ωB97M-V/SMD//B3LYP-D4 run on third transition state in the aqueous oxidation of the Si-P bond of SiH2(OH)-PH2 (a cluster model of phosphorus-doped silicon) by H2SO5, 3 further explicit waters, etchant at 1 mol/L, its parts already together, multistep oxidation; at this point: Si-O forms and H transfer finished: Wiberg bond index of the Si–P bond to the leaving group = 0.77, central Si atomic charge (IAO) = 1.04 e, intrinsic atomic orbital (IAO) charge of the departing phosphorus = 0.92 e, Wiberg bond order of the Si–O bond being formed = 0.31